DFT results

Crystal & System & Functional & Remark & Result \\
\hline
amorphous SiO2 with 4.1 OH per nm² & surface O atom (bonded to Si, and to Si of the adsorbate; 0.3 Å below the adsorbate-free surface's top heavy atom; one of 2 alike) beside the adsorbed product of the step O-H* + O-SiH2I* → (O)2SiH2* + HI (earlier: SiH2I2 binds at O-H and loses I as HI), coverage 0.69 per nm² & PBEsol ΔSCF on r²SCAN+rVV10 geometries & its lab check passed, but had no case like this; one small patch, and a learned potential made the glass; the surface is metastable, as it has a lower form; the product may have lower forms & O 1s XPS peak position on a binding-energy scale zeroed at the adsorbate-free surface's vacuum level and calibrated with one measured line 538.34 eV; O 1s core-level shift with respect to the substrate line 0.18 eV \\
Mo(110)-(2×1)-O (θ = 1/2, 3-fold hollow sites) & surface O atom (bonded to 3 Mo, and to Ti of the adsorbate; 0.1 Å above the adsorbate-free surface's top heavy atom; one of 2 alike) beside the adsorbed product of the step Ti(NMe2)4 → Ti(NMe2)3* + NMe2*, coverage 0.89 per nm² & r²SCAN ΔSCF on r²SCAN+rVV10 geometries & its lab check passed, but had no case like this; the product may have lower forms & O 1s core-level binding energy relative to E_F (calibrated against one experimental peak) 530.68 eV \\